DFT results

compound & symmetry & functional & result & experiment \\
\hline
rhombohedral Hf3N & R-3c, No. 167 & r2SCAN+rVV10 & D_calc 13.28 g cm⁻³; cohesive energy E_c 7.28 eV/atom; total density of states (TDOS) at E_F 0.652 per eV per atom & - \\
monoclinic Y5ThN4 & C2/m, No. 12 & r²SCAN & D_calc 6.43 g cm⁻³; E_hull (compound itself excluded from the hull) 114 meV/atom; cohesive energy E_c 6.02 eV/atom; total density of states (TDOS) at E_F 0.40 per eV per atom & - \\
brannerite-type zinc metavanadate & - & r2SCAN+rVV10 & D_calc 4.51 g cm⁻³; E_hull (compound itself excluded from the hull) -13 meV/atom; cohesive energy E_c 5.55 eV/atom & ZnV2O6 (C2): density 4350 kg/m³ \\
hexagonal HfTe & P-6m2, No. 187 & r²SCAN & D_calc 10.84 g cm⁻³; E_hull (compound itself excluded from the hull) 42 meV/atom; cohesive energy E_c 5.08 eV/atom; total density of states (TDOS) at E_F 0.09 per eV per atom & - \\
Pt3ZnB & P-62m & r²SCAN & D_calc 15.81 g cm⁻³; E_hull (compound itself excluded from the hull) 84 meV/atom; cohesive energy E_c 5.28 eV/atom; total density of states (TDOS) at E_F 0.29 per eV per atom & - \\
NiFe2Se4 & C2/m & r²SCAN & D_calc 6.25 g cm⁻³; E_hull (compound itself excluded from the hull) 98 meV/atom; cohesive energy E_c 3.75 eV/atom; total density of states (TDOS) at E_F 0.36 per eV per atom & - \\
orthorhombic Ti3NbC4 & Cmmm, No. 65 & r²SCAN & D_calc 5.66 g cm⁻³; E_hull (compound itself excluded from the hull) 1 meV/atom; cohesive energy E_c 7.28 eV/atom; total density of states (TDOS) at E_F 0.22 per eV per atom & - \\
rhombohedral ScNbNi2Sn2 & R3m, No. 160 & r2SCAN+rVV10 & D_calc 7.55 g cm⁻³; E_hull (compound itself excluded from the hull) -105 meV/atom; cohesive energy E_c 5.22 eV/atom & - \\
orthorhombic La(CN2)F & Cmcm, No. 63 & r2SCAN+rVV10 & D_calc 5.01 g cm⁻³; E_hull (compound itself excluded from the hull) -30 meV/atom; cohesive energy E_c 6.43 eV/atom & - \\
Ca6Mg2Cd & P-62m & r2SCAN+rVV10 & D_calc 2.11 g cm⁻³; E_hull (compound itself excluded from the hull) 30 meV/atom; cohesive energy E_c 2.12 eV/atom; total density of states (TDOS) at E_F 0.87 per eV per atom & - \\
trigonal CeCuAsH & P-3m1, No. 164 & r²SCAN & D_calc 7.11 g cm⁻³; cohesive energy E_c 4.20 eV/atom & - \\
tetragonal ScZr2Ga2 & P4/mbm, No. 127 & r²SCAN & D_calc 6.08 g cm⁻³; E_hull (compound itself excluded from the hull) 9 meV/atom; cohesive energy E_c 4.84 eV/atom; total density of states (TDOS) at E_F 0.80 per eV per atom & - \\
trigonal HfMn3 & P3m1, No. 156 & r²SCAN & D_calc 9.16 g cm⁻³; E_hull (compound itself excluded from the hull) 36 meV/atom; cohesive energy E_c 4.12 eV/atom; total density of states (TDOS) at E_F 0.57 per eV per atom & - \\
monoclinic lanthanum beryllate & C2/c, No. 15 & GGA-PBEsol & D_calc 6.18 g cm⁻³; E_hull (compound itself excluded from the hull) 11 meV/atom & density 6.061 g/cm³ (monoclinic, single crystal, X-ray density, X-ray diffraction) \\
orthorhombic La2Au3Zn & Fmmm, No. 69 & r²SCAN & D_calc 10.85 g cm⁻³; E_hull (compound itself excluded from the hull) -5 meV/atom; cohesive energy E_c 4.09 eV/atom; total density of states (TDOS) at E_F 0.67 per eV per atom & - \\
rhombohedral YAgS2 & R3m, No. 160 & r2SCAN+rVV10 & D_calc 4.64 g cm⁻³; E_hull (compound itself excluded from the hull) 51 meV/atom; cohesive energy E_c 4.94 eV/atom & - \\